Calculated properties

* WSeS (tungsten sulfoselenide) in P-3m1, #164, two-dimensional structure, 1L: LAK (remark: doubtful) CBM depth below vacuum 3.18 eV
* GeSi3 in P3m1, (11-20) surface, 5.8 Å film, hydrogen-capped: GGA-PBE CBM depth below vacuum 2.99 eV
* SiSn in Pmm2, (100) surface, 6.4 Å film, hydrogen-capped: DFT-LDA CBM depth below vacuum 3.43 eV
* GaN (gallium nitride), slab model of the (110) surface, approximately 8 Å thick: DFT-LDA CBM depth below vacuum 4.42 eV
* (001) Ge1 O4 Si1 surface in P21, #4, slab thickness = 14.1 Å: GGA-PBE CBM depth below vacuum 5.12 eV
* 3R-molybdenum diselenide in R3m, #160, two-dimensional structure, N = 4 layers: TPSS (remark: doubtful) CBM depth below vacuum 4.21 eV
* PbSe (lead selenide) in Cmcm, #63, two-dimensional structure, N = 4 layers: HSE06@PBE CBM depth below vacuum 3.40 eV [measured: PbSe (Fm-3m): electron affinity 4.2 eV]
* (101) Ge1 S4 Zn2 surface in I-42m, #121, slab thickness = 4.7 Å: HSE06@PBE CBM depth below vacuum 3.10 eV
* Mg2CdHg2S5 (magnesium cadmium mercury sulfide) in I-4m2, #119, (100) slab, slab thickness = 8.2 Å: HSEsol (remark: doubtful: the cells may differ in a second way, such as a distortion that only some of them made, so their differences needn't come from the stated change) CBM depth below vacuum 4.06 eV
* Hf1 S1 Se1 in P-3m1, #164, two-dimensional structure, N = 4 layers: GGA-PBEsol CBM depth below vacuum 5.28 eV
* Ga2AlSb3 (gallium aluminum antimonide) in Imm2, #44, (100) slab, slab thickness = 8.8 Å: GGA-PBE CBM depth below vacuum 3.93 eV
* (100) tetragonal hafnium oxide surface, slab thickness = 3.6 Å: GGA-PBEsol CBM depth below vacuum 2.26 eV [measured: HfO2 (phase not stated): electron affinity 2.7 eV]